First-principles data

Formula	Symmetry	Functional	Average electron effective mass [m_e]
monoclinic KBe2P3O10	No. 15	r²SCAN	0.56
monoclinic CsK2WF6	No. 14	r²SCAN+U	0.56
Na3Tl3VCl8	R-3m	r²SCAN+U+rVV10	0.64
Cs2NpBr6	Fm-3m	r²SCAN+rVV10	7.80
In2Cr2TiS6	C2/m	r²SCAN	2.70
orthorhombic MgFeCrO4	No. 74	r²SCAN+U	2.50
monoclinic Ba2Ru3O8	No. 12	r²SCAN	9.90
rhombohedral K3BN2	No. 167	r²SCAN	0.48